Computed values

- trigonal Li7Zn5Ge3 [P3m1, trigonal]: r2SCAN meta-GGA net magnetization 0.00 μB/atom
- cubic MgPd6Pb [Fm-3m, cubic]: r2SCAN meta-GGA net magnetization 0.00 μB/atom